Calculated properties

amorphous indium-zinc oxide (1:1 In:Zn), O atom (bonded to 3 In and 1 Zn; 2.54 Å from the defect) at an O vacancy holding two H (charge +2; as one H on metal and a hydroxyl; the missing O was bonded to 3 In and 1 Zn; nearest metals Zn at 1.8 Å, In at 2.2 Å, In at 2.3 Å, In at 2.8 Å and In at 3.0 Å) / HSE06 on r2SCAN geometries (remark: such values missed their lab check; a learned potential made the glass; the sign means little, as η is near 1) / electric quadrupole coupling constant C_Q of the O-17 nucleus: -1.85 MHz
V_Mo in the near-interface region of amorphous HfO$_{2}$ on a MoS$_{2}$ monolayer, 3.1 Å deep in single-layer MoS$_{2}$ (interface 2), S-coordinated site, CN = 6 / TASK (remark: one site in one model; a metastable level in HSE06; the carrier is trapped on other atoms nearby; the same calculation in HSE06 missed its lab check) / trap level E$_{t}$(0/-1) measured from E$_{V}$ of the MoS$_{2}$ monolayer: 0.85 eV
α-cristobalite SiO2(101) with 4.9 single silanols per nm², reaction O-SiHCl(OH)* + H2O → O-SiH(OH)2* + HCl (co-reactant's ligand exchange; following O-H* + SiHCl3 → O-SiHCl2* + HCl and then O-SiHCl2* + H2O → O-SiHCl(OH)* + HCl; the grafted Si is bonded to one O of the surface), 1.63 nm² cell / HSE06-D3(BJ)//r2SCAN+rVV10 (remark: not checked against measurements) / ΔE$_{ads}$ of the pre-reaction complex (negative when bound): -0.76 eV / reaction energy from separated reactants to separated products: 0.03 eV / reaction energy from separated reactants to separated products at the most favorable site found: -0.16 eV / E(adsorbed products before desorption) − E(separated reactants): -0.42 eV / energy change on desorption of the product molecule (adsorbed → gas): 0.44 eV
amorphous In-Ga oxide (In:Ga = 1:2), O atom (bonded to 1 In and 2 Ga; 3.87 Å from the defect) at interstitial H (charge -1; as a hydroxyl; nearest metals Ga at 2.5 Å, Ga at 2.6 Å, In at 2.8 Å, In at 3.0 Å and In at 3.1 Å) / r²SCAN (remark: not checked against measurements; a learned potential made the glass; metals trap two of the electrons, and in HSE06 such forms are almost never as stable as charge +1; includes a lasting rearrangement of the glass; without the cell's charged background, about 0.2 eV higher per unit of positive charge; with the core hole its sign may differ) / initial-state chemical shift of the O 1s binding energy from its mean in the defect-free film: 0.30 eV / initial-state O 1s core-level binding energy shift relative to the same atom in the defect-free structure: 0.08 eV
RhAl [Pm-3m], Sb migration by the vacancy mechanism, starting from Sb on Rh's site and a vacancy of Rh, whose lowest pair has Sb moved to Al's site / RPBE on r2SCAN geometries (remark: not checked against measurements; may not be converged with the cell's size; the host rearranges differently round the pair and the lone vacancy) / impurity–vacancy binding energy (positive if attractive): 0.18 eV
a 4-layer stack of GaS in AbbA CaaC AccA CbbC stacking, sites lettered from the bottom, anions in capitals / HSE06 on r2SCAN+rVV10 geometries (remark: not checked against measurements) / ΔV (electrostatic potential averaged over atomic sites, layer 2 − layer 1, counted from the bottom): 14.1 mV / ΔV (electrostatic potential averaged over atomic sites, layer 3 − layer 2, counted from the bottom): 0.0 mV / ΔV (electrostatic potential averaged over atomic sites, layer 4 − layer 3, counted from the bottom): -14.0 mV
cubic indium(III) phosphide [No. 216], Cr atom occupying an In lattice site, net magnetization 3 μB (q = 0), 4 μB (q = -1) / r2SCAN + one-dimensional multiphonon theory with HSE06 coupling (remark: from an extrapolated curve; other routes probably dominate; such values missed their lab check badly, and real capture can be far faster) / direct MPE electron capture cross section at 300 K (initial charge 0): 8.3e-20 cm² / σ$_{p}$(T = 300 K) for direct multiphonon capture of a hole at a defect of charge -1: 1.9e-22 cm²
reactant complex (RC) of the silylation MoF$_{5}$(g) + SiHCl$_{3}$(g) → Mo(SiCl$_{3}$)F$_{4}$(g) + HF(g), spin multiplicity 2 / PW6B95-D3(BJ)//ωB97X-D3(BJ) (remark: not checked against measurements) / H$_{rel}$ (298 K, separated reactants as zero): -25.2 kJ/mol
IGZO [No. 160], Pt atom occupying an In lattice site, ordered approximant, net defect charge +1 e, 1×10²⁶ defects/m³, e-ph scattering omitted / PBEsol (partly with r2SCAN force constants) + T-matrix and Boltzmann transport (remark: the same calculation in r2SCAN missed its lab check on dopants that give free carriers; the defect's scattering is probably a little low; the real, disordered material conducts heat much less well) / mean phonon scattering rate at 0.5 THz due solely to defect-induced IFC changes: 0.012 ns⁻¹ / mean phonon scattering rate at 1 THz due solely to defect-induced IFC changes: 0.18 ns⁻¹ / mean phonon scattering rate at 1.5 THz due solely to defect-induced IFC changes: 0.99 ns⁻¹
amorphous indium gallium zinc oxide with an atomic ratio of In:Ga:Zn = 10:1:1, O atom (bonded to 3 In and 1 Ga at 1.87 to 2.44 Å), defect-free, melt-quenched sample 7 / r²SCAN (remark: such values missed their lab check; a learned potential made the glass) / electric quadrupole coupling constant C_Q of the O-17 nucleus: 3.40 MHz / η$_{Q}$: 0.42
2H-aluminium nitride, Ag atom occupying an Al lattice site, net magnetization 1 μB (q = -1), 0 μB (q = -2) / DD-r2SCAN (remark: the carrier changes its orbital on the way; such barriers missed their lab check, and real ones can be far lower) / Marcus activation energy for hole capture by the defect in charge state -2: 1.86 eV
the reaction Ir(hfac)(CO)2* → Ir(CO)2* + hfac* on Ir(211) precovered with 7.7 CO per nm², 1.82 nm² cell, hfac: hexafluoroacetylacetonate / harmonic transition-state theory on RPBE//rev-vdW-DF2 (remark: only an estimate, as no saddle converged; may be too fast, as any rise to the separated fragments isn't counted) / log10(s$_{r}$) at 300 °C, with s$_{r}$ the reactive sticking coefficient without blocking by the layer: -36.4
Al-N bond breaking by acid hydrolysis (H$_{3}$O⁺, aqueous) in the AlF$_{2}$(H$_{2}$O)-NHAl(OH)$_{2}$(H$_{2}$O) cluster model of AlN, hydrolysis reaction, 3 additional explicit waters, etchant concentration 1 mol/L / LC-ωPBE-D3(BJ)/SMD//B3LYP-D4 (remark: this method missed its lab check; the change with temperature is unreliable; the metal has fewer neighbors than in many solids, so may react far more easily than its film; the metal may hold too few waters; ωB97M-V's barriers on metals are below measured ones; forms with a further bridge, which can be much lower, were left out) / log10(k$_{Eyring}$/s⁻¹) per bond at 80 °C with 1 mol/L etchant: 3.4 / log10(k$_{Eyring}$/s⁻¹) per bond at 160 °C with 1 mol/L etchant: 5.1
I2 on Al-terminated D0₂₃-ZrAl$_{3}$(110) / detailed balance with unit sticking on RPBE//rev-vdW-DF2 (remark: the same calculation in rev-vdW-DF2 missed its lab check on binding energies; some starts fell apart, so it may be short-lived) / desorption rate constant at 200 °C, log10(k/s⁻¹): 4.3 / desorption rate constant at 300 °C, log10(k/s⁻¹): 6.2 / desorption rate constant at 400 °C, log10(k/s⁻¹): 7.5
clean (001)-oriented monoclinic HfO$_{2}$ surface, C atom (bonded to 3 H and C, and to Hf of the surface; one of 2 alike) of intact adsorbed ZnEt2, coverage 0.95 × 10¹⁴ cm⁻² / r2SCAN+rVV10 (remark: the surface is metastable, as it has a lower form) / minimum bond distance r$_{min}$(C–H): 1.09 Å / maximum C–H bond length: 1.12 Å / C–C bond length: 1.53 Å / C–Hf(surf) bond length: 2.90 Å / z coordinate relative to the highest non-hydrogen atom of the slab without adsorbate: 2.0 Å
addition of H$_{2}$O to aqueous [As(C$_{2}$H$_{4}$NO$_{2}$)(OH)$_{2}$] with loss of H⁺ to form [As(C$_{2}$H$_{4}$NO$_{2}$)(OH)$_{3}$]⁻, ligand, in any protonation state: glycinate / PBE0-D3(BJ)/SMD//B3LYP-D4 with no outer waters and a literature proton hydration energy (remark: the same calculation in ωB97M-V/SMD missed its lab check; the method's mean absolute error on like measurements is 4.1 log units) / ionisation constant pKa at 25 °C: 10.1
aqueous Si(OH)$_{3}$-OSi(NH$_{2}$)$_{3}$ + HF reaction (Si–O cleavage, silicon oxynitride cluster model), 3 extra explicit H2O, [etchant] = 1 M, associative pathway / r2SCAN-D4/SMD//B3LYP-D4 (remark: this method missed its lab check) / Gibbs energy change ΔG for forming the prereaction complex from the separated reactants at 25 °C: -23.8 kJ/mol / ΔG of TS1 for Si-F bond formation at 25 °C with respect to the separate reactants: 16.4 kJ/mol / ΔG(INT) vs. separated reactants (adduct, 25 °C): -8.9 kJ/mol / Gibbs energy at 25 °C of the second transition state, where the silicon–oxygen bond breaks, referenced to infinitely separated reactants: 20.8 kJ/mol / Gibbs free energy of the product complex relative to the separated reactants at 25 °C: -9.7 kJ/mol
gas-phase ion-pair formation e⁻ + Al(iPr)3 → Al(iPr)2⁺ + iPr⁻ + e⁻ / CCSD(T)//ωB97X-D3(BJ) (remark: not checked against measurements) / E$_{th}$ (thermochemical, 0 K): 9.26 eV
F-terminated Ge(111) (one F per surface Ge atom), etch step (*Ge)2GeF2 + H2O(g) → (*Ge)GeF2(OH) + *GeH (H2O breaking the Ge-Ge back bond; once the site has reacted with 1 F2), 1.25 nm² surface cell / RPBE//r2SCAN+rVV10 (remark: r2SCAN+rVV10 missed its lab check on barriers; an adsorbed atom starts beneath the surface) / E$_{act}$ (adsorbed reactants → TS): 1.17 eV / energy of the transition state with respect to the infinitely separated reactants: 1.09 eV / ΔE‡_rev: 0.43 eV
tetragonal SrTiO3 [I4/mcm], Re on Ti's site, charge +2, spin 1/2, about C1 symmetry, nucleus: O with 1 Re at 1.85 Å, 1 Ti at 2.16 Å and 2 Sr at 2.71 to 2.75 Å, 1.85 Å from the atom with the most spin / r2SCAN on HSE06 geometries (remark: some of the distortion may be the host's own; in a test radical the isotropic part was over 25% off the all-electron value) / isotropic hyperfine parameter a for ¹⁷O: 1.64 MHz / A$_{dip}$(¹⁷O) (A∥ = A$_{iso}$ + 2A_dip): -1.65 MHz
C on N's site beside a vacancy of N in free-standing monolayer h-BN / r2SCAN+rVV10 (remark: not checked against measurements) / formation energy when neutral (from graphite and N2 gas): 10.21 eV
a-In$_{2}$O$_{3}$, In atom (bonded to 6 O at 2.18 to 2.30 Å), defect-free, melt-quenched sample 6 / r²SCAN (remark: such values missed their lab check, which had only other elements; a learned potential made the glass) / indium-115 quadrupolar coupling C_Q: 124 MHz / η$_{Q}$: 0.47
the gas-phase protolysis Cu(iPr-amd) + (CH3)2NNH2 → Cu(CH3N(CH3)NH) + HiPr-amd, HiPr-amd: N,N'-diisopropylacetamidine, iPr-amd: N,N'-diisopropylacetamidinate / r2SCAN-D4//ωB97X-D3(BJ) (remark: the same calculation in ωB97M-V missed its lab check on activation energies; the saddle lies below the separated products) / H(TS) − H(separated reactants) at 298 K on the singlet (S = 0) surface: -114.7 kJ/mol
otherwise H-covered Si(001)-2×1, reaction GeH3Cl(g) → GeH3* + Cl* (dissociative adsorption) at neighbouring atoms of two dimers in one row (bare Si and bare Si), 2.36 nm² cell / transition-state theory on rev-vdW-DF2//r2SCAN+rVV10 (remark: r2SCAN+rVV10 missed its lab check on barriers) / log10 of the rate in s⁻¹ per unoccupied site for gas-phase reactant at 1 Torr crossing the barrier at 600 °C: 4.3 / log10 of the rate in s⁻¹ per unoccupied site for gas-phase reactant at 1 Torr crossing the barrier at 800 °C: 4.0 / log10 of the rate in s⁻¹ per unoccupied site for gas-phase reactant at 1 Torr crossing the barrier at 1000 °C: 3.7 / log10[k(400 °C)/s⁻¹], starting from the adsorbed state: 11.4 / log10[k(600 °C)/s⁻¹], starting from the adsorbed state: 11.6 / log10[k(800 °C)/s⁻¹], starting from the adsorbed state: 11.8
single Cl atom inserted into amorphous Ru$_{80}$P$_{20}$, single cell, lowest-energy configuration, local environment Ru (2.34, 2.37, 2.40, 2.54, 2.62, 2.98 Å), no ZPE / PBEsol on rescaled r2SCAN geometries (remark: not checked against measurements; a site's energy may be too low, if the glass itself settled; a most stable site has a host atom moved to another place, and a lower one may have been missed; a learned potential made the glass) / solution energy per atom at the most stable site relative to Cl$_{2}$ gas: 1.23 eV
reactant complex of the gas-phase oxygen transfer Rh(hfac)(CO) + N2O → RhO(hfac)(CO) + N2, singlet; hfac: hexafluoroacetylacetonate / ωB97X-D3(BJ) / S − S(separated reactants) at 298 K and 1 bar: -153.7 J/(mol K) / Rh–N distance for the extra bond between the two reactants: 2.01 Å / order of the additional rhodium-nitrogen bond between the two reacting species from Mayer analysis: 0.28 / Hirshfeld charge of the first reactant fragment: -0.10 e
bilayer of a-SiO$_{2}$ on top of a-InGaZnO$_{4}$, added S atom (bonded to 3 O at 1.53 to 1.56 Å; 2.8 Å into the amorphous InGaZnO4 from the interface) at an O vacancy with added S (charge +6; 2.8 Å into the amorphous InGaZnO4 from the interface) in a stack / PBEsol ΔSCF on HSE06 geometries (remark: atoms' shifts narrowly missed their lab check; one small model of the interface; includes a wider rearrangement of the stack; an unsure alignment; atoms move off their sites; the passivant doesn't stay bonded at the defect) / S 2p3/2 core level to amorphous InGaZnO$_{4}$ VBM energy separation (calibrated to one measured peak): 166.45 eV
ZrO$_{2}$:Ba (Pca2₁, 6.25% cation-site substitution, 3.12% of O sites vacant for charge balance), ε = 0% (biaxial), (001) film, Zr$_{30}$Ba$_{2}$O$_{62}$ SQS supercell, uniform P reversal, oxygen moving across the cation planes via a Pbcm structure / r2SCAN+rVV10 / V‡ per cation site: 34.05 Å³ / calculated bandgap (at the transition state): 3.83 eV
a free-standing (-111) film of 6 cation layers cut from monoclinic (P21/c) ZrO2, bare, doped with 1 Y for Zr and 1 interstitial H per 44 Å² cell, dopants in the middle layers / one-shot HSE06 on r2SCAN+rVV10 orbitals and geometries (remark: not checked against measurements; the k-mesh can miss a band edge) / ionisation energy I measured to the upper of the slab's two vacuum levels: 7.59 eV / ionization potential (IP) at the face with the lower vacuum level: 7.45 eV / electron affinity (E$_{vac}$ − E$_{C}$), higher-E$_{vac}$ face: 2.50 eV / E$_{EA}$ on the low-vacuum-level side of the slab: 2.36 eV / calculated bandgap (counting any surface states): 5.09 eV
reaction Ru(PhEt)(chd)* → Ru(PhEt)* + chd* on Ru(10-15) precovered with 5.9 NH per nm², 1.69 nm² cell, PhEt: ethylbenzene, chd: 1,3-cyclohexadiene / rev-vdW-DF2 (remark: this method missed its lab check on clean surfaces' barriers; the layer rearranges into a higher form than its reference, and a lower one may exist; the search may have missed a lower arrangement of the layer; no saddle, as the path falls straight to the products) / apparent barrier along the proposed path, referenced to the gas-phase reactant: -2.89 eV
GaAs(110) slab with a single H adsorbed on every top-layer As and a single OH on every top-layer Ga, band of the Ga-O stretch of OH bonded to Ga (5 modes per cell) at the reacting site before the step O-H* + MoO2Cl2 → O-MoO2Cl* + HCl, cell area 1.4 nm² / GGA-PBEsol / d$_{avg}$ of the bonds involved in the stretching mode: 1.819 Å
amorphous In-Ga-Zn oxide (In:Ga:Zn = 2:1:2), Zn atom (bonded to 5 O; 3.93 Å from the defect) at interstitial H (charge -1; as H on metal; nearest metals Zn at 1.6 Å, In at 2.1 Å, In at 2.6 Å, In at 3.0 Å and In at 3.4 Å) / r²SCAN (remark: such values missed their lab check; a learned potential made the glass; usually not the lowest form at this charge) / electric quadrupole interaction constant C_Q(⁶⁷Zn): -25.0 MHz / η$_{Q}$: 0.82